Simulation summary

Pu(HF2)F2 in Cmcm was studied in r²SCAN+U, where its formation energy relative to the convex hull equals 54 meV/atom and its crystallographic density D_x equals 6.36 g/cm3.